DFT results

Q: What does DFT-PBEsol give for a (001) film of LaAu (ca. 9 Å thick, outermost gold exchanged for silver)?
A: The density of states within about 0.2 eV of the Fermi level is 1.093 states/eV per atom.

Task: estimate the v2-sregTM result for a (110) film of Zr2Al3 (about 9 Å thick ({210} on the underlying cubic axes)).
Answer: density of states within about 0.2 eV of the Fermi level 0.750 states/eV per atom

Task: estimate the DFT-r2SCAN result for a (11-20) slab of MgZr2N [R3m] (thickness t = 8.2 Å).
Answer: density of states within about 0.2 eV of the Fermi level 0.747 states/eV per atom

Q: What does r²SCAN+D3(BJ) give for a (100) slab of Sc4CS3 [I4/mmm] (thickness t = 7.6 Å)?
A: The density of states within about 0.2 eV of the Fermi level is 0.371 states/eV per atom.

Q: What does DFT-r2SCAN give for TaNbSn [I4mm]?
A: The density of states within about 0.2 eV of the Fermi level is 0.419 states/eV per atom and the mean Fermi velocity is 4.826 10⁵ m/s.

Q: What does DFT-r2SCAN give for a (11-20) slab of LaNbSi3 [P63/mmc] (thickness t = 9.3 Å)?
A: The density of states within about 0.2 eV of the Fermi level is 0.758 states/eV per atom.

Q: What does PBEsol+SOC give for VWFe2 [P4/mmm]?
A: The density of states within about 0.2 eV of the Fermi level is 0.524 states/eV per atom.

Q: What does DFT-PBEsol give for a (010) slab of TaIr5 [Cmmm] (thickness t = 5.8 Å)?
A: The density of states within about 0.2 eV of the Fermi level is 0.952 states/eV per atom.

Task: estimate the DFT (LDA) result for a (100) film of FeIr2Pt (ca. 8 Å thick, outermost iron exchanged for manganese).
Answer: density of states within about 0.2 eV of the Fermi level 1.062 states/eV per atom, spin polarisation near the Fermi level 5.98 % and largest spin moment on one atom 3.849 μB

Task: estimate the DFT-r2SCAN result for a (100) slab of Hf4NiGe [I422] (thickness t = 9.7 Å).
Answer: density of states within about 0.2 eV of the Fermi level 1.051 states/eV per atom

Task: estimate the DFT-HSE06 result for a (110) film of RhCu4Al5 (roughly 9 Å in thickness, a {310} face of the cubic parent, outermost copper substituted with nickel).
Answer: density of states within about 0.2 eV of the Fermi level 0.326 states/eV per atom

Q: What does DFT-PBEsol give for a (0001) slab of GdCd3 [P63/mmc] (thickness t = 4.9 Å)?
A: The density of states within about 0.2 eV of the Fermi level is 1.615 states/eV per atom, the spin polarisation near the Fermi level is -37.30 % and the largest spin moment on one atom is 7.171 μB.